r2SCAN+U predicts that Mn$_3$Ni$_{34}$O$_{40}$ (space group I4/mmm) has a ΔE$_f$ of -1.31 eV/atom. HSE06+D3 predicts that Ag$_2$GeSSe$_2$ (space group Cmc2$_1$) has a net magnetic moment μ of 0.00 μB per atom. r2SCAN+rVV10 predicts that HgMg$_2$S$_3$ (space group Cmc2$_1$) (remark: without LO-TO splitting) has a top zone-centre optical mode of 360 cm⁻¹. r2SCAN meta-GGA predicts that Ca$_2$LaO$_6$Ta (space group Pc) has a ΔE$_f$ of -3.46 eV/atom. strained cells' levels (r2SCAN, without spin-orbit coupling) predicts that chalcopyrite AgGaS2 (space group I-42d) has a deformation potential constant E$_1$ for electrons of 5.8 eV. DD-r2SCANH with spin-orbit coupling predicts that AgGaMg$_2$Te$_4$ (space group I$\bar{4}$2m) has a calculated VBM–CBM gap of 2.32 eV. r2SCAN+rVV10 gives Ag$_2$CdS$_3$SeSn (space group Cm) a rigidity modulus of 13 GPa and an elastic modulus (E) of 36 GPa. r2SCAN meta-GGA gives a (10$\bar{1}$)-oriented surface of lithium ruthenate (Li$_2$RuO$_3$) (space group C2/m) a VBM depth below vacuum of 4.38 eV.